| Compound | Case | Method | Remark | Result |
|---|---|---|---|---|
| amorphous InZnO_x (In/Zn = 1/3) | Zn atom (neighbours O at 1.90, 1.95, 2.03 and 2.14 Å; H at 2.02 Å; nearest metal Zn at 2.83 Å; 2.02 Å from the defect) at interstitial H (charge 0; as H on metal; nearest metals Zn at 1.7 Å, Zn at 2.0 Å, Zn at 2.0 Å, Zn at 2.7 Å and Zn at 3.1 Å) | r2SCAN | a learned potential made the glass; the structure isn't a minimum in HSE06; this form is never the stable one in HSE06 | s-orbital spin population in the atom's PAW sphere -0.005 electrons; p-orbital spin population in the atom's PAW sphere -0.005 electrons; d spin density integrated over the atom's PAW sphere 0.018 electrons |
| slab model of the monoclinic HfO2 (001) surface (P21/c, free-standing, 6 cation layers) | 26 Å² surface cell, 2 H2O added to each of the top and bottom faces | LDA on r2SCAN+rVV10 geometries | not checked against measurements; sensitive to the arrangement of H | absolute value of the vacuum-level discontinuity across the film 0.01 eV |
| intermediate of the gas-phase reaction Al(CH3CH(CH3)O)(CH3)2 + Si(OCH3)(OSiH3)3 → Al(CH3O)(CH3)2 + Si(OSiH3)3(OCH(CH3)2) | singlet, with both the old and the new bonds; second reactant: a molecular model of a methoxy group; surface modeled: silica | ωB97X-D3(BJ) | - | relative entropy at 298 K and 1 bar (vs. separated reactants) -274.2 J/(mol K); overall charge on the first reactant's atoms by Hirshfeld (stockholder) partitioning 0.13 e |
| Pt atom dissolved interstitially in amorphous Ti37Al27C36 | optimized from starting points in the largest free-volume pockets, avg. over sites | PBEsol on r2SCAN geometries | not checked against measurements; a learned potential made the glass | incorporation energy with respect to bulk Pt -1.56 eV |